platinum dialuminide [#225], Ar$_\text{i}$, Ar occupying the site of a dislodged Pt atom, at 1 bar Ar partial pressure, if no compound precipitates | r2SCAN (remark: not checked against measurements; the lowest interstitial has a host atom off its site, which may take a high barrier to reach; in the undisturbed crystal it would dissolve less, bind to vacancies much more strongly and perhaps move faster) | log10 of the equilibrium concentration of dissolved Ar in atoms per host atom at 100 °C -69.6 | log10 of the equilibrium concentration of dissolved Ar in atoms per host atom at 400 °C -41.1 | log10 of the equilibrium concentration of dissolved Ar in atoms per host atom at 800 °C -27.9